Calculated properties

- CoAc<sub>4</sub>Cl<sub>5</sub> (space group Immm), (100) slab, 4.0-Å-thick slab: PBEsol surface energy per unit area 0.54 J m-2